DFT results

r2SCAN+rVV10 predicts that initially bare Nb(110), after adsorbing 9.8 O per nm² (0.92 nm² cell) (remark: from a provisional projection) has an initial-state average ICOHP of the back bonds to Nb left unbroken, for surface Nb that gains 2 added O neighbors of -2.13 eV and a mean ICOHP of the intact Nb–Nb back bonds after modification, for surface Nb bonded to 2 added O of -1.68 eV.
LC-ωPBE-D3(BJ)/SMD//B3LYP-D4 predicts that the aqueous oxidation of the Si-C bond in Si(OSiH3)2(OH)-CH3, a cluster model of a low-k organosilicate, by H2O2 with F⁻ (extra explicit H2O: 3, etchant: 1 M and preassociated, oxidation: multistep) (remark: this method missed its lab check; in ωB97M-V/SMD it lies below a neighboring minimum, so is no barrier from that side) has a Gibbs free energy of the first transition state (Si-O bond formation and H transfer) relative to the separated reactants at 25 °C of 74.8 kJ/mol.
HSE gives OH-containing Ge_3≡Ge dangling-bond site near the GeO2/Ge(001) interface (in the germanium, 1.5 Å away from interface 2) (remark: one site in one model; the site was built around H, so may be tight; a lower structure may be missing; not checked against measurements) a reaction energy for passivation exchanging atoms with gas-phase O2 and H2, Fermi level at mid-gap of Ge, exothermic negative of -2.94 eV and a defect passivation energy with H2O as the reactant and 1/2 H2 as the byproduct (Fermi energy at the center of the germanium bandgap, negative if exothermic) of -0.32 eV.
r²SCAN gives an O atom (bonded to 3 Ga; 2.94 Å from the defect) at interstitial H (charge -1; as H on metal; nearest metals Ga at 1.6 Å, In at 2.1 Å, Ga at 3.0 Å, Ga at 3.0 Å and Ga at 3.3 Å) in a-InGaO (In:Ga = 1:5) (remark: not checked against measurements; a learned potential made the glass; usually not the lowest form at this charge; without the cell's charged background, about 0.2 eV higher per unit of positive charge; with the core hole its sign may differ) an initial-state contribution to the O 1s binding energy shift from the average over O atoms in the defect-free film of -0.29 eV and an O 1s BE shift (initial state only, same atom, defective minus pristine) of -0.27 eV.
r2SCAN-D4//ωB97X-D3(BJ) gives the gas-phase dissociative electron attachment e⁻ + LaCl2(NEt2) → LaCl(NEt2)⁻ (rearranged) + Cl (remark: not checked against measurements) a thermodynamic threshold energy at 0 K of 4.48 eV.
HSE06 on r2SCAN geometries gives a Ga atom (bonded to 5 O at 1.89 to 1.99 Å) in a-GaZnO (Ga:Zn = 5:1) (non-defective cell, melt-quench realization 4) (remark: such values missed their lab check; a learned potential made the glass) a ⁷¹Ga quadrupolar coupling constant C_Q of 8.9 MHz.
r2SCAN+rVV10 gives polar orthorhombic (Pca21) Hf0.5Zr0.5O2 with Sr on 6.25% of the cation sites and compensating vacancies on 3.12% of the O sites ((001) thin film, in-plane biaxial strain 0%, one Hf15Zr15Sr2O62 quasirandom supercell, homogeneous ferroelectric switching along the Pbcm path in which O²⁻ penetrates the cation planes) a transition-state cell volume normalized per cation site of 33.47 Å^3 and a computed Eg (at the transition state) of 3.97 eV.
harmonic transition-state theory on r2SCAN+rVV10//rev-vdW-DF2 predicts that the reaction SiHI2* → SiI2* + H* on Si-terminated Mo3Si(110) precovered with 11.8 Si per nm² (1.35 nm² cell) (remark: the same calculation in rev-vdW-DF2 missed its lab check on clean surfaces' barriers) has a log10 of the forward rate coefficient in s⁻¹ at 200 °C of 3.6, a log10 of the forward rate coefficient in s⁻¹ at 300 °C of 5.2 and a log10 of the forward rate coefficient in s⁻¹ at 400 °C of 6.3.